Zr3B4C (R-3m), partner: Al(111), face: (0 0 1) by a learned potential, on a structure that it relaxed and DFT didn't → ML force field W_adh for the interface with Al(111) (MLFF-optimised structure, not re-optimised by DFT) 3.49 J m⁻², wetting ratio with the aluminum (111) surface predicted by a machine-learning force field on a geometry optimised by that force field and not by DFT 1.63